C2H4CuN8O2 (space group P-1), (010) surface, terminated by NH over N; r2SCAN+rVV10; surface energy 0.30 J/m²